Simulation summary

[r2SCAN+U] PuNbO4 [C2/c]: sizes of spin moments (with spin-orbit coupling, Pu) = 4.28 μB
[r2SCAN+U] CeLiFr2Br6 [Fm-3m]: sizes of spin moments (with spin-orbit coupling, Ce) = 0.99 μB, net spin moment (with spin-orbit coupling) = 0.99 μB per formula unit